DFT results

When indium monoselenide (InSe) (R3̄m, #166) is calculated with rev-vdW-DF2, the volume per atom is 30.1 Å³/atom. When ordered Cs₀.₅K₀.₅Au (P4/mmm, #123) is calculated with DFT-r2SCAN, the volume per atom is 35.2 Å³/atom. We ran DFT-PBEsol on Pd4 Sb4 Ti2 Zr1 (I4̄2m, #121) and found that its volume per atom is 21.3 Å³/atom. When ordered In₀.₇₅Ga₀.₂₅As₀.₅Sb₀.₅ (Amm2, #38) is calculated with PET-MAD-S 1.6+D3(BJ) (machine-learned potential), the volume per atom is 29.6 Å³/atom. We ran rigid-ion Morse (force field) on strontium orthogermanate (Sr₂GeO₄) (P2₁/m, #11) and found that its volume per atom is 16.8 Å³/atom. We ran PET-OMAD-S (machine-learned potential) on Cu2HgSiS4 (I-42m) and found that its volume per atom is 18.7 Å³/atom. When Mn3SiGe (R-3m) is calculated with DFT-r2SCAN, the volume per atom is 14.4 Å³/atom. When Cu2 Se3 Si1 (Cc, #9) is calculated with DFT-HSE06, the volume per atom is 21.0 Å³/atom. When C4 Nb3 Y2 (C2/m, #12) is calculated with DFT-r2SCAN, the volume per atom is 14.2 Å³/atom. We ran DFT-r2SCAN on Ba2 S1 Se3 Si1 (P2₁, #4) and found that its volume per atom is 29.9 Å³/atom. When Ge1 Ni2 Sr1 (R3̄m, #166) is calculated with PET-OMat-S (machine-learned potential), the volume per atom is 19.4 Å³/atom. When SmCo2B2 (I4/mmm) is calculated with DFT-PBEsol, the volume per atom is 12.2 Å³/atom.